Simulation summary

Task: estimate the r2SCAN+rVV10 result for Rh_2 on Si(100)-(2×1) fully terminated by Cl at one Cl per dimer atom (lowest-energy motif found, surface reactions not excluded) (remark: an atom lies within the surface; it reacts with the surface, and a lower structure may well be missing).
Answer: shortest Rh-Rh distance in the cluster 2.70 Å, closest contact with a surface Si atom 2.29 Å, total Hirshfeld spin moment of the cluster 0.0 μB and energy to detach the cluster from the support with its shape held frozen (positive if bound) 8.67 eV

Q: What does r2SCAN+rVV10 give for the clean ZrN(100) surface with an adsorbed Rh_3 cluster (most stable 3D or vertical isomer) (remark: the program warned about an electronic state)?
A: The shortest Rh-Rh distance in the cluster is 2.45 Å, the closest contact with a surface N atom is 2.01 Å, the Bader net charge on the supported cluster (positive = electron-deficient) is -1.54 e, the total Hirshfeld spin moment of the cluster is 1.4 μB and the energy to detach the cluster from the support with its shape held frozen (positive if bound) is 8.51 eV.

Task: estimate the r2SCAN+rVV10 result for cluster of 6 Rh atoms on Ru(0001) (most stable 3D or vertical isomer).
Answer: shortest Rh-Rh distance in the cluster 2.42 Å, closest contact with a surface Ru atom 2.48 Å, Bader net charge on the supported cluster (positive = electron-deficient) -0.57 e, total Hirshfeld spin moment of the cluster 1.1 μB and energy to detach the cluster from the support with its shape held frozen (positive if bound) 16.07 eV

Q: What does r2SCAN+rVV10 give for a 6-atom Rh cluster on bare α-Al2O3(0001) (lowest heaped or upright form)?
A: The shortest Rh-Rh distance in the cluster is 2.37 Å, the closest contact with a surface O atom is 2.11 Å, the Bader net charge on the supported cluster (positive = electron-deficient) is -0.39 e, the total Hirshfeld spin moment of the cluster is 5.7 μB and the energy to detach the cluster from the support with its shape held frozen (positive if bound) is 6.66 eV.